Calculated properties

bare Ru(0001), reaction Ru(EtCp)2 → C14H17Ru* + H* (by C-H scission; Ru(EtCp)2 = bis(ethylcyclopentadienyl)ruthenium) at a full inhibitor layer of CF3C2H4SH (bound by CF3C2H4SH → C3H4SF3* + ½ H2; 5.7 per nm²), 1.57 nm² cell, gas at 10 Pa | transition-state theory on r2SCAN+rVV10 (remark: not checked against measurements; from a constrained structure, not a true saddle; with estimated vibrations) | Arrhenius activation energy referenced to the adsorbed state at 250 °C 6.56 eV | log10 of the first-order pre-exponential factor for reaction of the adsorbed species in s⁻¹ at 250 °C 12.8 | lg(k/s⁻¹) for the reaction starting from the adsorbed state, 250 °C -50.4 | base-10 logarithm of the reactive sticking coefficient, 250 °C -64.4
amorphous InGaZnO4 with 6.9 OH per nm², reaction O-H* + Ru(EtCp)2 → O-Ru(EtCp)* + EtCpH (Ru(EtCp)2 = bis(ethylcyclopentadienyl)ruthenium) at a full inhibitor layer of aniline (bound by aniline + OH* → C6H6N* + H2O; 4.3 per nm²), less one molecule per cell,, 1.16 nm² cell, gas at 10 Pa | transition-state theory on r2SCAN+rVV10 (remark: not checked against measurements; a spectator ligand has slipped on or left its metal; an upper limit; crowded by its periodic images; from a constrained structure, not a true saddle; one patch of a glass that a learned potential made; the slab has a lower form; with estimated vibrations) | Arrhenius activation energy referenced to the adsorbed state at 250 °C 3.43 eV | log10 of the first-order pre-exponential factor for reaction of the adsorbed species in s⁻¹ at 250 °C 12.7 | lg(k/s⁻¹) for the reaction starting from the adsorbed state, 250 °C -20.4
bare NiAl(110) surface, reaction Hf(NMe2)4 → Hf(NMe2)3* + NMe2* (Hf(NMe2)4 = tetrakis(dimethylamido)hafnium) at a full inhibitor layer of butanethiol (bound by BuSH → C4H9S* + ½ H2; 6.5 per nm²), less one molecule per cell,, 0.92 nm² surface unit cell, gas-phase pressure of 10 Pa | transition-state theory on optB88-vdW//r2SCAN+rVV10 (remark: not checked against measurements; a lower path may exist; a surface atom is drawn up, over an unknown barrier; an inhibitor lifts off the surface, over an unknown barrier; an unconfirmed saddle; includes a rearrangement of the surface; the inhibitors move aside, over an unknown barrier; the reference layer relaxed to a lower form; with estimated vibrations) | Arrhenius activation energy referenced to the adsorbed state at 250 °C 2.39 eV | lg(k/s⁻¹) for the reaction starting from the adsorbed state, 250 °C -14.5 | log10 of the forward turnover frequency in s⁻¹ at 250 °C, neglecting the reverse reaction -19.8
bare Cu(111), reaction HfCl4 → HfCl3* + Cl* at a full inhibitor layer of butanoic acid (bound by nPrCOOH → C4H7O2* + ½ H2; 6.1 per nm²), less one molecule per cell,, 1.48 nm² cell, gas at 10 Pa | transition-state theory on rev-vdW-DF2//r2SCAN+rVV10 (remark: not checked against measurements; from a constrained structure, not a true saddle; the inhibitors move aside, over an unknown barrier; the top may be a constrained point on the way into the layer; with estimated vibrations) | Arrhenius activation energy referenced to the adsorbed state at 250 °C 0.95 eV | lg(k/s⁻¹) for the reaction starting from the adsorbed state, 250 °C 2.9 | log10(k_−1/s⁻¹) for the reverse step at 250 °C -6.7 | base-10 logarithm of the reactive sticking coefficient, 250 °C -11.9
dimerized Si(100)-(2×1) surface saturated with one H atom per dimer atom, reaction Si-H* + MoOCl4 → Si-Cl* + MoHOCl3, 1.18 nm² surface unit cell, gas-phase pressure of 10 Pa | transition-state theory on HSE06-D3(BJ)//r2SCAN+rVV10 (remark: r2SCAN+rVV10 missed its lab check on sticking probabilities; an electron probably moves on adsorption; its electronic state is in doubt) | Arrhenius activation energy referenced to the adsorbed state at 250 °C 0.72 eV | lg(k/s⁻¹) for the reaction starting from the adsorbed state, 250 °C 5.3
bare amorphous Al2O3, reaction Ru(dmbd)(CO)3 → Ru(dmbd)(CO)2* + CO (Ru(dmbd)(CO)3 = tricarbonyl(2,3-dimethylbutadiene)ruthenium), 1.11 nm² cell, gas at 10 Pa | transition-state theory on HSE06-D3(BJ)//r2SCAN+rVV10 (remark: r2SCAN+rVV10 missed its lab check on sticking probabilities; one patch of a glass that a learned potential made) | Arrhenius activation energy referenced to the adsorbed state at 250 °C 1.28 eV | lg(k/s⁻¹) for the reaction starting from the adsorbed state, 250 °C 1.2 | log10(k_−1/s⁻¹) for the reverse step at 250 °C 9.3 | base-10 logarithm of the reactive sticking coefficient, 250 °C -7.2
amorphous SiO$_{2}$ with 4.1 OH/nm², reaction [C2H3O2]* + CoCp(CO)2 → [C2H3O2]Co(C5H5)(CO)* + CO (CoCp(CO)2 = dicarbonyl(cyclopentadienyl)cobalt) at a full inhibitor layer of acetic acid (bound by AcOH + OH* → C2H3O2* + H2O; 3.4 per nm²), less one molecule per cell,, 1.45 nm² surface unit cell, gas-phase pressure of 10 Pa | transition-state theory on HSE06-D3(BJ)//r2SCAN+rVV10 (remark: not checked against measurements; an unconfirmed saddle; its electronic state is in doubt; one patch of a glass that a learned potential made; the slab has a lower form; with estimated vibrations) | Arrhenius activation energy referenced to the adsorbed state at 250 °C 1.61 eV | lg(k/s⁻¹) for the reaction starting from the adsorbed state, 250 °C -2.7 | log10(k_−1/s⁻¹) for the reverse step at 250 °C 11.1 | base-10 logarithm of the reactive sticking coefficient, 250 °C -14.5
amorphous HfO2 with 6.7 OH per nm², reaction O-H* + SiMe2(C2H4CF3)(NMe2) → O-SiMe2(C2H4CF3)* + HNMe2 (SiMe2(C2H4CF3)(NMe2) = (dimethylamino)dimethyl(3,3,3-trifluoropropyl)silane), 1.19 nm² cell, gas at 10 Pa | transition-state theory on ωB97M-V//r2SCAN+rVV10 (remark: r2SCAN+rVV10 missed its lab check on sticking probabilities; a higher saddle may lie on the way; an upper limit; one patch of a glass that a learned potential made) | Arrhenius activation energy referenced to the adsorbed state at 250 °C 1.05 eV | lg(k/s⁻¹) for the reaction starting from the adsorbed state, 250 °C 2.0 | base-10 logarithm of the reactive sticking coefficient, 250 °C -4.8
bare Co(0001), reaction Ru(EtCp)2 → C14H17Ru* + H* (by C-H scission; Ru(EtCp)2 = bis(ethylcyclopentadienyl)ruthenium) at a full inhibitor layer of butylphosphonic acid (bound by BuPO3H2 → PC4H10O3* + ½ H2; 5.4 per nm²), less one molecule per cell,, 1.47 nm² cell, gas at 10 Pa | transition-state theory on rev-vdW-DF2//r2SCAN+rVV10 (remark: not checked against measurements; with estimated vibrations) | Arrhenius activation energy referenced to the adsorbed state at 250 °C 2.31 eV | lg(k/s⁻¹) for the reaction starting from the adsorbed state, 250 °C -9.1 | log10(k_−1/s⁻¹) for the reverse step at 250 °C 9.0 | base-10 logarithm of the reactive sticking coefficient, 250 °C -21.9
amorphous Ta$_{2}$O$_{5}$ with 4.7 OH/nm², reaction O-H* + MoCp2H2 → O-MoH(C5H5)2* + H2 (MoCp2H2 = bis(cyclopentadienyl)dihydridomolybdenum), 1.27 nm² surface unit cell, gas-phase pressure of 10 Pa | transition-state theory on rev-vdW-DF2//r2SCAN+rVV10 (remark: this method missed its lab check on sticking probabilities; a lower path may exist; a structure isn't fully relaxed; one patch of a glass that a learned potential made; the slab has a lower form) | Arrhenius activation energy referenced to the adsorbed state at 250 °C 1.25 eV | lg(k/s⁻¹) for the reaction starting from the adsorbed state, 250 °C 0.8 | log10(k_−1/s⁻¹) for the reverse step at 250 °C -0.9 | base-10 logarithm of the reactive sticking coefficient, 250 °C -7.3
bare TiN(100), reaction Ru(tmm)(CO)3 → Ru(tmm)(CO)2* + CO* (Ru(tmm)(CO)3 = tricarbonyl(trimethylenemethane)ruthenium) at a full inhibitor layer of isopropanol (bound by iPrOH → C3H7O* + ½ H2; 5.0 per nm²), less one molecule per cell,, 1.78 nm² cell, gas at 10 Pa | transition-state theory on r2SCAN+rVV10 (remark: not checked against measurements; from a constrained structure, not a true saddle; its electronic state is in doubt; the top may be a constrained point on the way into the layer; with estimated vibrations) | Arrhenius activation energy referenced to the adsorbed state at 250 °C 1.15 eV | log10 of the first-order pre-exponential factor for reaction of the adsorbed species in s⁻¹ at 250 °C 11.3 | lg(k/s⁻¹) for the reaction starting from the adsorbed state, 250 °C 0.3 | log10 of the forward turnover frequency in s⁻¹ at 250 °C, neglecting the reverse reaction -8.7
clean W(110) surface, reaction [C4H7O]* + MoF6 → F* + [C4H7O]MoF5* at a full inhibitor layer of butanal (bound by butanal → C4H7O* + ½ H2; 4.0 per nm²), 1.48 nm² surface unit cell, gas-phase pressure of 10 Pa | transition-state theory on r2SCAN+rVV10 (remark: not checked against measurements; from a constrained structure, not a true saddle; the adsorbed precursor is ionized, so this holds only at about one per cell; the top may be a constrained point on the way into the layer; with estimated vibrations) | Arrhenius activation energy referenced to the adsorbed state at 400 °C 0.37 eV | log10 of the first-order pre-exponential factor for reaction of the adsorbed species in s⁻¹ at 400 °C 12.0 | lg(k/s⁻¹) for the reaction starting from the adsorbed state, 400 °C 9.2 | log10 of the forward turnover frequency in s⁻¹ at 400 °C, neglecting the reverse reaction 4.1
amorphous Si$_{3}$N$_{4}$ surface with 4.3 NH$_{2}$ nm⁻² and 4.3 NH nm⁻², reaction C8H18O3P* + H2O → OctPO3H2 + OH* at a full inhibitor layer of octylphosphonic acid (bound by OctPO3H2 + NH2* → PC8H18O3* + NH3; 4.3 per nm²), 1.16 nm² surface unit cell, gas-phase pressure of 10 Pa | transition-state theory on HSE06-D3(BJ)//r2SCAN+rVV10 (remark: r2SCAN+rVV10 missed its lab check on layers' densities and losses; its edge-sharing tetrahedra may be unusually reactive; one patch of a glass that a learned potential made; the slab has a lower form) | Arrhenius activation energy referenced to the adsorbed state at 250 °C 1.15 eV | lg(k/s⁻¹) for the reaction starting from the adsorbed state, 250 °C 2.2 | log10(k_−1/s⁻¹) for the reverse step at 250 °C 3.8 | Arrhenius-form activation energy for release of the gaseous product from the surface at 250 °C 1.88 eV | log10 k in s⁻¹ for the product desorption step at 250 °C 3.8 | base-10 logarithm of the reactive sticking coefficient, 250 °C -14.4
hydroxylated hexagonal La$_{2}$O$_{3}$(0001) slab with a surface OH concentration of 10.0 nm⁻², reaction [C6H6N]* + MoO2Cl2 → Cl* + [C6H6N]MoO2Cl at a full inhibitor layer of aniline (bound by aniline + OH* → C6H6N* + H2O; 3.3 per nm²), 1.20 nm² surface unit cell, gas-phase pressure of 10 Pa | transition-state theory on optB88-vdW//r2SCAN+rVV10 (remark: not checked against measurements; from a constrained structure, not a true saddle; the constraint may raise the top; the slab has a lower form; the surface has many forms, and lower ones may exist; with estimated vibrations) | Arrhenius activation energy referenced to the adsorbed state at 400 °C 0.57 eV | lg(k/s⁻¹) for the reaction starting from the adsorbed state, 400 °C 7.0 | base-10 logarithm of the reactive sticking coefficient, 400 °C -3.9
Ge(100)-(2×1), with one H on each dimer atom, reaction Ge-H* + MoOCl4 → Ge-Cl* + MoHOCl3, 1.28 nm² cell, gas at 10 Pa | transition-state theory on HSE06-D3(BJ)//r2SCAN+rVV10 (remark: r2SCAN+rVV10 missed its lab check on sticking probabilities; an electron probably moves on adsorption; its electronic state is in doubt) | Arrhenius activation energy referenced to the adsorbed state at 250 °C 0.89 eV | lg(k/s⁻¹) for the reaction starting from the adsorbed state, 250 °C 3.4
hydroxylated rutile SnO$_{2}$(110) (4.7 terminal and 4.7 bridging OH per nm²), reaction O-H* + HfCl4 → O-HfCl3* + HCl, 1.29 nm² surface unit cell, gas-phase pressure of 10 Pa | transition-state theory on r2SCAN+rVV10 (remark: this method missed its lab check on sticking probabilities; sensitive to the slab's thickness) | Arrhenius activation energy referenced to the adsorbed state at 250 °C 0.81 eV | log10 of the first-order pre-exponential factor for reaction of the adsorbed species in s⁻¹ at 250 °C 11.9 | lg(k/s⁻¹) for the reaction starting from the adsorbed state, 250 °C 4.1 | log10(k_−1/s⁻¹) for the reverse step at 250 °C 10.2 | base-10 logarithm of the reactive sticking coefficient, 250 °C 0.0
amorphous Si$_{2}$N$_{2}$O substrate exposing 1.7 NH$_{2}$, 3.4 OH and 3.4 NH sites per square nanometer, reaction O-H* + Hf(OtBu)4 → O-Hf(OtBu)3* + tBuOH (Hf(OtBu)4 = tetrakis(tert-butoxo)hafnium), 1.18 nm² surface unit cell, gas-phase pressure of 10 Pa | transition-state theory on rev-vdW-DF2//r2SCAN+rVV10 (remark: this method missed its lab check on sticking probabilities; a lower, reacted state exists; crowded by its periodic images; its edge-sharing tetrahedra may be unusually reactive; one patch of a glass that a learned potential made; the slab has a lower form) | Arrhenius activation energy referenced to the adsorbed state at 250 °C 0.24 eV | lg(k/s⁻¹) for the reaction starting from the adsorbed state, 250 °C 10.3 | log10(k_−1/s⁻¹) for the reverse step at 250 °C 12.0 | base-10 logarithm of the reactive sticking coefficient, 250 °C -3.2
Cu2O(100) with 5.6 bridging OH per nm² (a model of copper's native oxide), carrying the product of O-H* + Ru(acac)2(CO)2 → O-Ru(acac)(CO)2* + Hacac, reaction Ru(acac)(CO)2* + H2 → RuH(CO)2* + Hacac, 1.43 nm² surface unit cell, gas-phase pressure of 10 Pa | transition-state theory on optB88-vdW//r2SCAN+rVV10 (remark: not checked against measurements; a lower path may exist; the precursor's own reaction is doubtful; the reference surface relaxed to a lower form; the surface rearranged as it relaxed) | Arrhenius activation energy referenced to the adsorbed state at 250 °C 1.31 eV | lg(k/s⁻¹) for the reaction starting from the adsorbed state, 250 °C 0.0 | log10(k_−1/s⁻¹) for the reverse step at 250 °C -0.7 | base-10 logarithm of the reactive sticking coefficient, 250 °C -11.5
AlN(0001), with NH2 on three in four of the top Al atoms and NH3 on the rest, carrying the product of Mo(PhEt)2 → Mo(PhEt)* + PhEt, reaction Mo(PhEt)* + H2 → Mo(H2)* + PhEt (with the co-reactant's H-H bond parted), 1.00 nm² surface unit cell, gas-phase pressure of 10 Pa | transition-state theory on r2SCAN+rVV10 (remark: not checked against measurements; a lower path may exist; from a constrained structure, not a true saddle; its electronic state is in doubt; the polar slab has an unscreened field; the precursor's own reaction is doubtful; with estimated vibrations) | Arrhenius activation energy referenced to the adsorbed state at 250 °C 0.73 eV | log10 of the first-order pre-exponential factor for reaction of the adsorbed species in s⁻¹ at 250 °C 11.6 | lg(k/s⁻¹) for the reaction starting from the adsorbed state, 250 °C 4.6 | base-10 logarithm of the reactive sticking coefficient, 250 °C -11.4
hydroxylated m-ZrO$_{2}$($\bar{1}$11) slab carrying 4.5 bridging OH per nm², reaction O-H* + Ru(acac)3 → O-Ru(acac)2* + Hacac (Ru(acac)3 = tris(acetylacetonato)ruthenium), 1.33 nm² surface unit cell, gas-phase pressure of 10 Pa | transition-state theory on HSE06-D3(BJ)//r2SCAN+rVV10 (remark: r2SCAN+rVV10 missed its lab check on sticking probabilities; a lower, reacted state exists; crowded by its periodic images) | Arrhenius activation energy referenced to the adsorbed state at 250 °C 0.88 eV | lg(k/s⁻¹) for the reaction starting from the adsorbed state, 250 °C 3.9 | log10(k_−1/s⁻¹) for the reverse step at 250 °C 4.9 | base-10 logarithm of the reactive sticking coefficient, 250 °C -1.8
clean Ir(111) surface, reaction HfCl4 → HfCl3* + Cl* at a full inhibitor layer of butanethiol (bound by BuSH → C4H9S* + ½ H2; 5.7 per nm²), less one molecule per cell,, 1.59 nm² surface unit cell, gas-phase pressure of 10 Pa | transition-state theory on rev-vdW-DF2//r2SCAN+rVV10 (remark: not checked against measurements; with estimated vibrations) | Arrhenius activation energy referenced to the adsorbed state at 250 °C 1.29 eV | lg(k/s⁻¹) for the reaction starting from the adsorbed state, 250 °C 0.7 | log10(k_−1/s⁻¹) for the reverse step at 250 °C 4.2 | log10 of the forward turnover frequency in s⁻¹ at 250 °C, neglecting the reverse reaction -6.9
amorphous WO3 with 4.1 OH per nm² (a model of tungsten's native oxide), reaction O-H* + Mo(MeCp)(CO)2(NO) → O-Mo(CO)2(NO)* + MeCpH (Mo(MeCp)(CO)2(NO) = dicarbonyl(methylcyclopentadienyl)(nitrosyl)molybdenum), 1.46 nm² cell, gas at 10 Pa | transition-state theory on optB88-vdW//r2SCAN+rVV10 (remark: r2SCAN+rVV10 missed its lab check on sticking probabilities; a lower path may exist; one patch of a glass that a learned potential made) | Arrhenius activation energy referenced to the adsorbed state at 250 °C 0.73 eV | lg(k/s⁻¹) for the reaction starting from the adsorbed state, 250 °C 5.6 | log10(k_−1/s⁻¹) for the reverse step at 250 °C 8.2 | base-10 logarithm of the reactive sticking coefficient, 250 °C -3.9
Mo native oxide, modeled as a-MoO$_{3}$ with 4.1 OH/nm², reaction O-H* + Ru(EtCp)2 → O-Ru(EtCp)* + EtCpH (Ru(EtCp)2 = bis(ethylcyclopentadienyl)ruthenium) at a full inhibitor layer of (dimethylamino)trimethylsilane (bound by SiMe3(NMe2) + H* → SiC3H9* + C2H7N; 2.7 per nm²), less one molecule per cell,, 1.46 nm² surface unit cell, gas-phase pressure of 10 Pa | transition-state theory on r2SCAN+rVV10 (remark: not checked against measurements; a lower path may exist; from a constrained structure, not a true saddle; one patch of a glass that a learned potential made; with estimated vibrations) | Arrhenius activation energy referenced to the adsorbed state at 250 °C 2.39 eV | log10 of the first-order pre-exponential factor for reaction of the adsorbed species in s⁻¹ at 250 °C 13.2 | lg(k/s⁻¹) for the reaction starting from the adsorbed state, 250 °C -9.8 | log10(k_−1/s⁻¹) for the reverse step at 250 °C -0.3 | base-10 logarithm of the reactive sticking coefficient, 250 °C -18.3